First-principles data

Task: estimate the PBEsol ΔSCF on r2SCAN+rVV10 geometries result for a surface Al atom (bonded to 3 N, and to C of the adsorbate; 1.7 Å below the adsorbate-free surface's top heavy atom; Al-N 1.88 Å, Al-adsorbate C 2.13 Å) beside intact adsorbed GaMe3 on AlN(0001) surface with three F atoms per four surface Al atoms (coverage 1.00 per nm²) (remark: its lab check passed, but had no case like this; the slab has an unscreened polarization field; the slab's own field lowers the top's lines by roughly 0.55 eV against the substrate's; its calibration, in a metal, may not carry over; at best metastable, as a reacted form is lower; a bond of the surface opens).
Answer: BE(Al 2p3/2) relative to E_vac of the surface prior to adsorption (single-line experimental calibration) 80.20 eV

Q: What does r2SCAN ΔSCF on r2SCAN+rVV10 geometries give for a surface Al atom (bonded to 6 Al, and to Cl of the adsorbate; 0.4 Å above the adsorbate-free surface's top heavy atom) beside reacted Si2Cl6 (split into Cl5Si2 (on Al) and Cl (on Al)) on bare Al(111) (coverage 0.91 per nm²) (remark: its lab check passed, but had no case like this; other products may be lower)?
A: The Al 2p3/2 binding energy (referenced to the Fermi level, calibrated to one measured line) is 73.03 eV, the EB(Al 2p3/2) − EB(substrate Al 2p3/2) is 0.38 eV, the ΔBE_initial(Al 2p3/2) vs. substrate peak is 0.32 eV and the relaxation contribution to the Al 2p3/2 chemical shift with respect to the substrate peak is 0.06 eV.

Task: estimate the PBEsol ΔSCF on r2SCAN+rVV10 geometries result for a surface Al atom (bonded to 3 O, and to I of the adsorbate; 0.4 Å above the adsorbate-free surface's top heavy atom; one of 3 alike) beside intact adsorbed TiI4 on bare α-Al2O3(0001) (coverage 0.73 per nm²) (remark: its lab check passed, but had no case like this; partly dissociated, with a bond stretched by over 18%; its calibration, in a metal, may not carry over; at best metastable, as a reacted form is lower).
Answer: BE(Al 2p3/2) relative to E_vac of the surface prior to adsorption (single-line experimental calibration) 78.59 eV